| Formula | Symmetry | Functional | Cell volume per atom [Å3/atom] |
|---|---|---|---|
| Cu₂MnZrTe₄ | Fmm2, No. 42 | BEEF-vdW | 31 |
| BaCaMg | I4mm, No. 107 | hybrid DFT (HSE06) | 43 |